Computed values

Formula	Space group	System	Theory	Remark	Result
Sr2Rh intermetallic	-	(111)-cut slab, t ≈ 8 Å, outermost Sr atoms replaced with La	GGA-PBEsol	-	mean distance to the nearest neighbour 3.102 Å; height between the outermost atoms 6.159 Å; distance from a replaced site to the nearest atom of the rest of the film 3.047 Å
cubic strontium tin fluoride (SrSnF6)	Fm-3m	(001) surface plane, d_slab = 8.7 Å	HSE	-	mean distance to the nearest neighbour 2.014 Å; distance between the film's outermost nuclei 8.471 Å; shortest distance between two atoms 1.901 Å
monoclinic tin selenide (Sn3Se4)	C2/m	(001) surface plane, d_slab = 18.6 Å	r²SCAN	-	mean distance to the nearest neighbour 2.738 Å; distance between the film's outermost nuclei 17.84 Å; shortest distance between two atoms 2.569 Å
hexagonal TiCu2Al intermetallic	P6_3/mmc	(10-10) surface plane, d_slab = 3.5 Å	r²SCAN	-	mean distance to the nearest neighbour 2.452 Å; distance between the film's outermost nuclei 2.896 Å; shortest distance between two atoms 2.402 Å
orthorhombic Sc2ZrCoCu2Al3(010) surface	Amm2	d_slab = 22.6 Å	r²SCAN	-	mean distance to the nearest neighbour 2.535 Å; distance between the film's outermost nuclei 21.28 Å; shortest distance between two atoms 2.376 Å
monoclinic rubidium oxide (RbO3)	P2_1/c	(010) surface plane, d_slab = 11.3 Å	GGA-PBEsol	-	mean distance to the nearest neighbour 1.720 Å; distance between the film's outermost nuclei 9.706 Å; shortest distance between two atoms 1.317 Å
tetragonal scandium aluminum germanide (ScAlGe)	P4/nmm	(100) surface plane, d_slab = 7.7 Å	r²SCAN	-	mean distance to the nearest neighbour 2.621 Å; distance between the film's outermost nuclei 6.299 Å; shortest distance between two atoms 2.546 Å
tetragonal VMo8 intermetallic	I4/mmm	(110) surface plane, d_slab = 13.2 Å	r²SCAN	-	mean distance to the nearest neighbour 2.646 Å; distance between the film's outermost nuclei 10.87 Å; shortest distance between two atoms 2.618 Å
orthorhombic hafnium molybdenum nitride (HfMoN2)	Pnma	(100) surface plane, d_slab = 8.1 Å	r²SCAN	-	mean distance to the nearest neighbour 2.067 Å; distance between the film's outermost nuclei 7.025 Å; shortest distance between two atoms 1.829 Å
Au2SnSb2	R-3m	(10-11) surface, 10.6 Å film	r²SCAN	-	mean distance to the nearest neighbour 2.740 Å; distance between the film's outermost nuclei 9.451 Å; shortest distance between two atoms 2.688 Å
orthorhombic ZrAsS(100) surface	Immm	d_slab = 8.9 Å	r²SCAN	-	mean distance to the nearest neighbour 2.527 Å; distance between the film's outermost nuclei 7.785 Å; shortest distance between two atoms 2.388 Å
monoclinic Sb2SeTe2	P2_1/m	nanosheet, 1L	HSE06+D3	-	mean distance to the nearest neighbour 2.817 Å; height between the outermost atoms 7.597 Å; lattice constant a 4.160 Å; lattice constant b 7.237 Å
rhombohedral Mn3Fe2Co2 intermetallic	R-3m	(11-20) surface plane, d_slab = 6.1 Å	GGA-PBEsol	doubtful	mean distance to the nearest neighbour 2.369 Å; distance between the film's outermost nuclei 4.904 Å; shortest distance between two atoms 2.330 Å
monoclinic molybdenum gallium oxide (MoGaO3)	C2/c	(001) surface plane, d_slab = 7.8 Å	r²SCAN	not the ground state; doubtful	mean distance to the nearest neighbour 1.864 Å; distance between the film's outermost nuclei 6.023 Å; shortest distance between two atoms 1.774 Å
Au3Cu2	C2/m	(001) surface, 8.9 Å film	r²SCAN	-	mean distance to the nearest neighbour 2.598 Å; distance between the film's outermost nuclei 7.571 Å; shortest distance between two atoms 2.564 Å
monoclinic ordered WGe0.5Si1.5(010) surface	P2_1/m	d_slab = 9.1 Å	r²SCAN	-	mean distance to the nearest neighbour 2.523 Å; distance between the film's outermost nuclei 7.341 Å; shortest distance between two atoms 2.480 Å
monoclinic Pb2Sn4S3Se3(110) surface	P2/m	d_slab = 3.6 Å	r²SCAN	-	mean distance to the nearest neighbour 2.610 Å; distance between the film's outermost nuclei 3.103 Å; shortest distance between two atoms 2.443 Å
tetragonal Ni3AuZn2 intermetallic	P4/mmm	(101) surface plane, d_slab = 8.0 Å	r²SCAN	-	mean distance to the nearest neighbour 2.445 Å; distance between the film's outermost nuclei 7.057 Å; shortest distance between two atoms 2.378 Å
orthorhombic V3AsN(110) surface	Cmcm	d_slab = 8.8 Å	r²SCAN	-	mean distance to the nearest neighbour 2.028 Å; distance between the film's outermost nuclei 8.058 Å; shortest distance between two atoms 1.850 Å
rhombohedral ordered Rb2Se0.5Te0.5(11-20) surface	R-3m	d_slab = 8.7 Å	HSE	-	mean distance to the nearest neighbour 3.459 Å; distance between the film's outermost nuclei 5.935 Å; shortest distance between two atoms 3.392 Å
monoclinic lead iron bismuth oxide (Pb2FeBiO6)	C2/m	(010) surface plane, d_slab = 5.7 Å	r²SCAN	not the ground state	mean distance to the nearest neighbour 1.964 Å; distance between the film's outermost nuclei 4.802 Å; shortest distance between two atoms 1.647 Å
PtBiS	P213	(001) surface, 9.4 Å film	r²SCAN	-	mean distance to the nearest neighbour 2.510 Å; distance between the film's outermost nuclei 8.086 Å; shortest distance between two atoms 2.389 Å
monoclinic Cd5S2Se2Te(010) surface	Cm	d_slab = 4.3 Å	HSE	-	mean distance to the nearest neighbour 2.530 Å; distance between the film's outermost nuclei 3.487 Å; shortest distance between two atoms 2.458 Å
orthorhombic TaPd6Cu5 intermetallic	Cmmm	(010) surface plane, d_slab = 11.8 Å	r²SCAN	-	mean distance to the nearest neighbour 2.596 Å; distance between the film's outermost nuclei 9.866 Å; shortest distance between two atoms 2.556 Å